1. K₂Sb₂TeS₃ in P1: r²SCAN+rVV10 formation energy -0.8 eV/atom
2. RbNaF₂ in P4/nmm: r²SCAN formation energy -2.9 eV/atom
3. GdHO in F-43m: r²SCAN formation energy -2.4 eV/atom
4. La2Zn5Al3 in Ibam: r²SCAN formation energy -0.5 eV/atom
5. Cs₄LaI₇ in C2/m: r²SCAN+rVV10 formation energy -1.7 eV/atom
6. C8H20N4P2S2 in P21/c: r²SCAN+rVV10 formation energy -0.2 eV/atom
7. Ba₂FeV₂O₉ in P2₁/m: r²SCAN+U formation energy -2.6 eV/atom
8. CrV₂Te₄ in Cm: r²SCAN formation energy -0.6 eV/atom
9. NiAu₂Te₂ in Ibam: r²SCAN formation energy 0.0 eV/atom
10. SrAu₂GeSe₄ in I222: r²SCAN+rVV10 formation energy -0.7 eV/atom
11. PdAg₁₄Au in Amm2: r²SCAN formation energy 0.0 eV/atom
12. AgTeO₄ in P2/m: r²SCAN+rVV10 formation energy -0.7 eV/atom
13. V₄AuSiC₂ in P-6m2: r²SCAN formation energy -0.5 eV/atom
14. NiIr in C2/m: r²SCAN formation energy 0.0 eV/atom
15. ZrTi₂O in Cmmm: r²SCAN formation energy -1.6 eV/atom
16. InNb₄S₈ in P6₃/mmc: r²SCAN formation energy -1.2 eV/atom